With AMSET in r2SCAN with spin-orbit coupling, we obtain for antiperovskite Sr$_3$SbN (Pm$\bar{3}$m) (temperature: 300, carriers: holes, doping: 19) a hole mobility at 300 K (AMSET) of 51 cm²/Vs, a Seebeck coefficient calculated with AMSET at 300 K and a hole concentration of 10¹⁹ cm⁻³ of 187 μV K⁻¹ and a (S²σ)_max for hole doping (AMSET, T = 300 K) of 8.3 μW/(cm K²).